Calculated properties

As$_2$Sc$_3$Te (P6$_3$/mmc, #194) by DFT (r2SCAN) => electron occupation of the 3d subshell per scandium atom 1.8, normalized first moment of the occupied Sc 3d projected density of states about E$_F$ -2.92 eV, electron occupation of the 4s subshell per arsenic atom 1.6, normalized first moment of the occupied As 4s projected density of states about E$_F$ -11.33 eV, electron occupation of the 4p subshell per arsenic atom 4.1, normalized first moment of the occupied As 4p projected density of states about E$_F$ -3.25 eV
Mo$_6$TaV$_3$ (P$\bar{1}$, #2) by DFT (r2SCAN) => electron occupation of the 5d subshell per tantalum atom 4.0, normalized first moment of the occupied Ta 5d projected density of states about E$_F$ -2.18 eV, electron occupation of the 3d subshell per vanadium atom 3.9, normalized first moment of the occupied V 3d projected density of states about E$_F$ -1.54 eV, electron occupation of the 4d subshell per molybdenum atom 5.2, normalized first moment of the occupied Mo 4d projected density of states about E$_F$ -2.49 eV
alpha-ScO(OH) (Pnma) by DFT (r2SCAN) => electron occupation of the 3d subshell per scandium atom 1.2, barycentre of the filled part of the Sc 3d band referenced to the valence band edge E$_v$ -2.10 eV, electron occupation of the 2p subshell per oxygen atom 5.0, barycentre of the filled part of the O 2p band referenced to the valence band edge E$_v$ -1.91 eV, electron occupation of the 1s subshell per hydrogen atom 0.3, barycentre of the filled part of the H 1s band referenced to the valence band edge E$_v$ -5.50 eV
C$_2$H$_{10}$Cl$_4$N$_2$Zn (P2$_1$2$_1$2$_1$, #19) by r2SCAN+rVV10 => electron occupation of the 2p subshell per nitrogen atom 3.9, barycentre of the filled part of the N 2p band referenced to the valence band edge E$_v$ -7.19 eV, electron occupation of the 1s subshell per hydrogen atom 0.5, barycentre of the filled part of the H 1s band referenced to the valence band edge E$_v$ -5.90 eV, electron occupation of the 3d subshell per zinc atom 10, barycentre of the filled part of the Zn 3d band referenced to the valence band edge E$_v$ -4.54 eV